Computed values

- hafnium dioxide in Pca2_1, no. 29, polar orthorhombic structure, axes b < c < a, in shear on (001) along [100], other stresses relaxed: DFT-r2SCAN (remark: past the peak, where the crystal may have given way) interatomic distance of the most elongated Hf-O neighbor pair at 7.9% applied shear strain 2.493 angstrom